Calculated properties

Compound, Case, Theory, Remark, 298 K reaction enthalpy [eV]
reaction Ru(Me-amd)2(CO)2(g) + 17/2 O2(g) → Ru(s) + 6 CO2(g) + 4 HCN(g) + 7 H2O(g), "Me-amd: N,N'-dimethylacetamidinate", CCSD(T) with measured sublimation enthalpies, -, -33.70
overall reaction W(C6H6)2(g) + 6H2O(g) = W(s) + C6H6(g) + 6CO(g) + 9H2(g), -, ωB97M-V with measured sublimation enthalpies, this method missed its lab check, 4.68